[r2SCAN+rVV10] Mg4Be16Se17S3 (P-4m2), (001) surface plane: γ_surf = 1.3 J/m2
[r2SCAN+rVV10] Ga3OCl5 (P-1), (101) surface plane: γ_surf = 0.1 J/m2